At the PET-MAD-S 1.6 (machine-learned potential) level, TaNb2Al (P4/mmm) shows a C44 of 69.61 GPa, a Hill-averaged Poisson ratio of 0.337, a polycrystalline longitudinal elastic wave velocity v_l of 4.881 km/s, an aggregate shear-wave velocity V_S of 2.419 km/s and a Debye temperature derived from elastic moduli of 311.2 K.
At the DFT (r2SCAN) level, a vanadium atom occupying a W lattice site in BaW2O6 (C2/m) (substitution level 1/8) shows a total spin moment m_s of the cell of 1.005 Bohr magnetons and a max. atomic spin moment m_s of 0.907 Bohr magnetons.
According to PET-OMat-S (machine-learned potential), a neutral vacancy on the Fe sublattice in YFePd6 (P4/mmm) (32 atoms per supercell, pure elements as reference) has a formation energy E_f of 1.43 eV.
At the DFT (r2SCAN) level, ScBiSb2S6 (Cm) shows a theoretical energy band gap of 0.95 eV.
According to PET-OMat-S (machine-learned potential), Si substituting for Al (12-fold site) in Pd5Al6 (C2/m) (1 in 30) has a substitutional energy of 0.91 eV.
At the hybrid DFT (HSE06) level, an O atom occupying a N lattice site (site 2 of 5) in Hf3Ti4C2N5 (R3m) (O doping level: 20%) (remark: doubtful: the average over energy may be far from the value at the Fermi level itself, and can even change the other way) shows a DOS within ~0.4 eV of E_F of 0.274 states/eV per atom.
At the PET-OMat-S+D3(BJ) (machine-learned potential) level, platinum(III) bromide (C2/c) shows an E_f of -0.49 eV atom⁻¹. When PtBr3 (R-3) is measured, the formation enthalpy is -120.9 kJ/mol (298 K).
According to vdW-DF, Ca2PtNiN (P4/mmm) has a DOS within ~0.4 eV of E_F of 0.384 states/eV per atom.
According to DFT (PBEsol), Cr2Pd2C (10-11) (R-3m) (7.2 Å thick) (remark: doubtful) has a DOS within ~0.2 eV of E_F of 1.003 states/eV per atom, a degree of spin polarisation around E_F of 12.41 % and a max. atomic spin moment m_s of 1.666 Bohr magnetons.
At the MS0 level, CaGeSeO6 (11-20) (P312) (9.8 Å thick) shows an electron affinity χ of 4.56 eV.
At the rev-vdW-DF2 level, TaVMo2O11 (R3m) (remark: doubtful) shows an orientationally averaged effective hole mass (harmonic average) of 2.542 mₑ.
According to r2SCAN+SOC, ScHfZn2 (Fm-3m) has a theoretical energy band gap of 0.00 eV.